First-principles data

We ran r2SCAN + T-matrix and Boltzmann transport on interstitial Cu in monoclinic HfO2 [P21/c] (charge +1, no free-carrier scattering, 1e20 defects/cm³, 300 K, relaxation-time approximation) (remark: this method missed its lab check on dopants that give free carriers; the defect's scattering is probably a little low; the host's anharmonic force constants fit less well than usual) and found that its phonon frequency (below which 50% of the heat is carried) is 2.3 THz and its phonon mean free path (below which 50% of the heat is carried) is 37 nm.
When the ligand transfer F* + Al(NMe2)3 → NMe2* + AlF(NMe2)2, which hands NMe2 to a top Li atom (originally bonded to 5 F) on (100) LiF surface (1.18 nm² cell) is calculated with RPBE//r2SCAN+rVV10 (remark: r2SCAN+rVV10 missed its lab check on barriers; a higher saddle may lie on the way; a lower path may exist; a surface atom is also pulled from its site; the product has a lower form; the saddle may be that of another motion), the overall barrier (largest rise from any state to a later one, desorption included) is 2.37 eV.
When the etch step CH2F2(g) → CH2F (on 1 Sb) + F (on 1 Ga) (CH2F2 breaking its C-F bond) on clean GaSb(110) (1.58 nm² cell) is calculated with RPBE//r2SCAN+rVV10 (remark: not checked against measurements), the adsorption energy before reaction (negative if bound) is 0.11 eV and the reaction energy (from the separated reactants to the product) is -0.28 eV.
When an O atom (neighbours Ga at 1.82 Å (which has 4 O), Zn at 1.91 Å (4 O), Zn at 1.97 Å (4 O)) in amorphous ternary oxide containing gallium and zinc in a mole ratio of 1 to 2 (defect-free, quenched sample 6, 1 eV broadening, energy scale calibrated to ZnO's measured peak) is calculated with r2SCAN with half a core hole (remark: not checked against measurements; a learned potential made the glass), the peak cross-section of the O K-edge absorption (1st of 2 peaks) is 1.20 Mb and the peak cross-section of the O K-edge absorption (2nd of 2 peaks) is 0.59 Mb.
When the Cl dopant at the O site of amorphous In-Ga-O with cation ratio In:Ga = 3:1 is calculated with HSE06 (remark: a learned potential made the glass; not checked against measurements), the standard deviation over sites of the reaction energy of filling the O vacancy (from ½Cl2, charge +2 when empty and +1 when filled, Fermi level at the conduction band minimum) is 0.61 eV.
We ran r2SCAN+rVV10//rev-vdW-DF2 on Al(N(CH<sub>3</sub>)<sub>2</sub>)3* + CuCl* → Al(N(CH<sub>3</sub>)<sub>2</sub>)3Cl* + Cu* on the Al/Cu-terminated (101) surface of θ-CuAl<sub>2</sub> (remark: the same calculation in rev-vdW-DF2 missed its lab check; the surface itself rearranges) and found that its activation barrier from the separately adsorbed reactants is 1.35 eV.
We ran r²SCAN on tetragonal (P42/nmc) ZrO2 with Sc on 12.5% of the cation sites and compensating vacancies on 3.12% of the O sites (clamped to the polar phase's (111) plane at -2% biaxial strain, in its own lowest orientation, one quasi-random Zr28Sc4O62 cell) (remark: not checked against measurements) and found that its mean optical permittivity is 4.95.
When cleavage through a sheet of V on Mo sites in the (100) plane of cubic molybdenum [Im-3m] (2.52 V per nm² or 1 per 4 primitive cells of the plane, neutral cell, cut between atomic planes 1.58 Å apart) is calculated with PBEsol on rescaled r2SCAN geometries (remark: not checked against measurements; may be of another magnetic state), the relaxed work of separation (both faces together) is 7.19 J/m².
When near-interface oxygen vacancy in a-HfO<sub>2</sub>/a-Al<sub>2</sub>O<sub>3</sub> (0.1 Å into the amorphous Al2O3 from interface 1, at a site bonded to 1 Al + 2 Hf) is calculated with TASK (remark: one site in one model; a nearby site is lower; a lower state of another sort isn't counted; the same calculation in HSE06 missed its lab check), the effective correlation energy U (charge 0) is 1.13 eV.
We ran HSE06 on a molybdenum substitutional on zirconium (Mo<sub>Zr</sub>) in monoclinic zirconia (charge +1, spin 1/2, about C1 symmetry, nucleus: O with 3 Zr at 2.17 to 2.29 Å, 1 Mo at 2.19 Å and 1 O at 2.43 Å, 2.19 Å from the atom with the most spin) and found that its principal ¹⁷O hyperfine value (smallest in size) is 2.41 MHz, its principal ¹⁷O hyperfine value (middle in size) is -2.91 MHz, its principal ¹⁷O hyperfine value (largest in size) is 6.21 MHz and its core-polarization part of the isotropic ¹⁷O hyperfine coupling is -0.46 MHz.
When the gas-phase reaction [Be(OMe)2]2 → 2 Be(OMe)2 is calculated with a collision-limit estimate on CCSD(T)//PBE0-D3(BJ) (remark: not checked against measurements), the log10 of an upper bound on the high-pressure rate constant in s⁻¹ (200 °C) is -5.1, the log10 of an upper bound on the high-pressure rate constant in s⁻¹ (300 °C) is -0.5 and the log10 of an upper bound on the high-pressure rate constant in s⁻¹ (400 °C) is 2.6.
We ran r²SCAN on an In atom (bonded to 4 O and 1 H; to 5 O without the defect; 1.85 Å from the defect) at interstitial H (charge -1; as H on metal; nearest metals Zn at 1.7 Å, In at 1.9 Å, Zn at 2.8 Å, Zn at 3.0 Å and Zn at 3.4 Å) in amorphous ternary oxide containing indium and zinc in a mole ratio of 2 to 1 (remark: such values missed their lab check, which had only other elements; a learned potential made the glass; usually not the lowest form at this charge; includes a lasting rearrangement of the glass) and found that its quadrupole coupling C_Q of ¹¹⁵In is 197 MHz and its field-gradient asymmetry η is 0.88.
When Ru(10-10) slab, initially bare, with Br surface coverage of 8.7 atoms per square nanometre (0.92 nm² cell) is calculated with r2SCAN+rVV10 (remark: r2SCAN+rVV10's magnetism here may be an artefact), the number of broken back bonds in the cell is 0.
We ran r²SCAN on a Zn atom (with a share of the trapped electrons; neighbours O at 1.95, 2.07 and 2.10 Å; nearest metal Ga at 2.43 Å; 1.54 Å from the defect) at an O vacancy (charge 0; the missing O was bonded to 1 Ga and 2 Zn; nearest metals Ga at 1.4 Å, Zn at 1.5 Å, Zn at 1.8 Å, Ga at 3.3 Å and Ga at 3.4 Å) in amorphous ternary oxide containing gallium and zinc in a mole ratio of 1 to 1 (remark: a learned potential made the glass) and found that its gain of s electrons in the atom's sphere (relative to the same atom without the defect) is 0.07.
We ran PBEsol on rescaled r2SCAN geometries on a free-standing 0.48 nm diameter [110] nanowire of tetragonal dimolybdenum nitride [I4<sub>1</sub>/amd] (9 atoms per repeat, as Mo6N3) (remark: partly reconstructed from the ideal cut; functionals differ widely on its moments) and found that its density of states at the Fermi level is 0.327 states/(eV atom).
When the reaction WO2Cl2* + Si* → WO2Cl* + SiCl* on Si-terminated tetragonal WSi2(112) precovered with 12.9 O per nm² (1.24 nm² cell) is calculated with r2SCAN+rVV10//rev-vdW-DF2 (remark: the same calculation in rev-vdW-DF2 missed its lab check on clean surfaces' barriers; the barrier may be far too high, as the path may not begin at the reactant's lowest pose; the surface itself rearranges; the layer rearranges into a higher form than its reference, and a lower one may exist; may include a further rebuilding of the surface; only an estimate, as no saddle converged; it binds differently on the clean surface), the energy of the transition state less that on the clean surface, both relative to the gas is 5.05 eV.